Computed values

| Compound | Symmetry | System | Functional | Result |
|---|---|---|---|---|
| wurtzite GaN | P63mc | interstitial Au, charge +1, atom: Ga with 3 N at 1.87 to 2.05 Å, 1 Au at 2.26 Å and 2 Ga at 2.53 Å, part of the defect | r²SCAN | Ga Bader charge q (ground state) 1.49 e; change in Ga Bader charge relative to the perfect crystal -0.12 e |
| β-Ga2O3 | - | Hf_Ga-Li_Ga pair, charge state -1, at the Ga site coordinated by 6 O at 1.94–2.07 Å | r²SCAN | Bader effective charge of an individual Ga atom at a distance of 4.4 Å from the defect center 1.99 e |
| zincblende GaAs | F-43m | point defect Ni_i, charge 0, atom: Ga with 1 Ni at 2.42 Å and 4 As at 2.44 to 2.52 Å, 2.4 Å from the defect | r²SCAN | Ga Bader charge q (ground state) 0.63 e; change in Ga Bader charge relative to the perfect crystal -0.04 e |